DFT results

[PBEsol on HSE06 geometries] A-La2O3, Co substitutional on La (CoLa), charge +3, spin 5/2, about Cs symmetry, nucleus: La with 7 O at 2.32 to 2.75 Å, 3.4 Å from the atom with the most spin, mean of 2 alike (remark: hardly checked against measurements for such a metal; a lower, rearranged state exists; not a gapped ground state in this method; the isotropic part lacks core polarization): A_iso(¹³⁹La) = 7.04 MHz, b(¹³⁹La) (A∥ = a_iso + 2b) = 2.65 MHz